Simulation summary

Q: What does MACE-MPA-0 (machine-learned potential) give for BaPbSO6 (F-43m)?
A: The mean atomic volume is 16.8 Å³/atom.

Task: estimate the GGA-PBEsol result for lanthanum at the strontium position in Li2Sr (Fd-3m) (1-in-16 replacement).
Answer: ΔE_sub 0.57 eV

Task: estimate the PET-OMat-S (machine-learned potential) result for GaTaTe4 (P2/m) (remark: doubtful: it includes the strain energy of another functional's geometry).
Answer: enthalpy of formation -0.19 eV atom⁻¹

Task: estimate the GGA-PBE result for Mn2HgS3 (Imm2) (remark: doubtful).
Answer: density of states within about 0.2 eV of the Fermi energy 0.051 states/eV per atom and spin polarization P close to the Fermi level -4.64 %